Simulation summary

* single-silanol-terminated (101) surface of α-cristobalite SiO2 with a hydroxyl density of 4.9 nm⁻², etch step (*NH)(*O)2SiF + HF(g) + NH3(g) → (*NH)(*O)SiF2 + *OH + NH3(g) (HF breaking the Si-O back bond, with NH3 as the proton's relay; NH in place of one of the site's O neighbours), simulation box with 1.63 nm² in-plane area: RPBE//r2SCAN+rVV10 (remark: r2SCAN+rVV10 missed its lab check on barriers; a barrierless path may exist; the saddle may be that of another motion) transition-state energy minus the sum of the isolated reactant energies 0.43 eV, reverse barrier height (from an intermediate state) 0.00 eV